Simulation summary

At the transition-state theory on r2SCAN+rVV10 (no better than guessing on published processes) level, the initial uptake of bis(ethylcyclopentadienyl)ruthenium after the inhibitor aniline (100 Pa; a full layer wherever it stays) on bare Ru(0001) versus amorphous Si2N2O with 1.7 NH2, 3.4 OH and 3.4 NH per nm² (precursor at 10 Pa) (remark: this method missed its lab check on sticking probabilities; first steps on ideal surfaces, not a film's selectivity; one patch of a glass that a learned potential made; the slab has a lower form; this approach missed its lab check on selectivity; uptake on Ru(0001) may be too high; uptake on Si2N2O may be too high) shows a log10(R_Ru(0001)/R_Si2N2O) for uptake at 150 °C of 23.9, a log10(R_Ru(0001)/R_Si2N2O) for uptake at 250 °C of 19.2 and a log10(R_Ru(0001)/R_Si2N2O) for uptake at 350 °C of 16.1.